HfTiNbN3 [C2], As(N) defect (site 2 of 3), 1 in every 15 substituted; r2SCAN; electronic DOS in a window of about ±0.4 eV centered on the Fermi energy: 0.361 states/eV per atom
SrCaTi2O6, (100) film, about 8 Å thick; r2SCAN+D3(BJ)-ATM; electron affinity (EA): 3.49 eV